compound & system & functional & remark & saddle-point energy with respect to the gaseous reactant [eV] \\
\hline
loss of one H atom from adsorbed H2O2 to the Mo(110) surface, leaving OOH* and H*, at a (CH3)3CN precoverage of 2.9 per nm² & simulation cell of 1.75 nm² in the surface plane & rev-vdW-DF2 & this method missed its lab check on clean surfaces' barriers; only an estimate, as no saddle converged; a reactant or product has no intact minimum & -1.02 \\